Simulation summary

At the transition-state theory on optB88-vdW//r²SCAN+rVV10 (no better than guessing on published processes) level, the initial uptake of RuO4 with no inhibitor on bare Ru(0001) versus β-Si3N4(0001) with 6.0 Si-H and 6.0 NH per nm² (precursor pressure of 10 Pa) (remark: r2SCAN+rVV10 missed its lab check on sticking probabilities; first steps on ideal surfaces, not a film's selectivity; this approach missed its lab check on selectivity; uptake on Ru(0001) may be too high) shows a lg of the Ru(0001)/H-terminated Si3N4 uptake rate ratio at 150 °C of 0.7, a lg of the Ru(0001)/H-terminated Si3N4 uptake rate ratio at 250 °C of 1.1 and a lg of the Ru(0001)/H-terminated Si3N4 uptake rate ratio at 350 °C of 1.4.